Crystal & Case & Functional & Remark & Result \\
\hline
Ga-Zn-O in the amorphous phase (Ga:Zn at. ratio 5:1) & Ga atom (bonded to 4 O at 1.80 to 1.89 Å) (the highest in coupling of 3 such), quenched structure 5, no defects & LAK on r2SCAN geometries & such values missed their lab check; a learned potential made the glass & nuclear quadrupole coupling constant C_Q of ⁷¹Ga -13.8 MHz \\
Ga-Zn-O in the amorphous phase (Ga:Zn at. ratio 2:1) & Ga atom (bonded to 5 O; 3.43 Å from the defect) at interstitial H (charge +1; as a hydroxyl; nearest metals Ga at 2.2 Å, Ga at 2.4 Å, Ga at 2.6 Å, Ga at 3.1 Å and Zn at 3.3 Å) & HSE06 on r2SCAN geometries & such values missed their lab check; a learned potential made the glass & nuclear quadrupole coupling constant C_Q of ⁷¹Ga -8.9 MHz \\
amorphous In-Ga oxide (In:Ga = 1:5) & Ga atom (bonded to 4 O; 3.14 Å from the defect) at an O vacancy (charge +2; the missing O was bonded to 3 Ga; nearest metals Ga at 2.1 Å, Ga at 2.5 Å, Ga at 2.8 Å, Ga at 3.1 Å and Ga at 3.2 Å) & LAK on r2SCAN geometries & such values missed their lab check; a learned potential made the glass & nuclear quadrupole coupling constant C_Q of ⁷¹Ga -24.9 MHz \\
a-In–Ga–Zn–O with cation ratio In:Ga:Zn = 1:4:1 & Ga atom (neighbours O at 1.86, 1.87 and 1.88 Å; H at 1.58 Å; nearest metal Ga at 3.03 Å; 1.58 Å from the defect) at an O vacancy holding one H (charge -1; as H on metal; the missing O was bonded to 1 In and 2 Ga; nearest metals Ga at 1.8 Å, Ga at 2.0 Å, In at 2.5 Å, Zn at 3.3 Å and Ga at 3.4 Å) & HSE06 on r2SCAN geometries & such values missed their lab check; a learned potential made the glass; it may ionize in a larger cell; metals trap two of the electrons, and in HSE06 such forms are almost never as stable as charge +1 & nuclear quadrupole coupling constant C_Q of ⁷¹Ga 21.9 MHz; η_Q 0.32 \\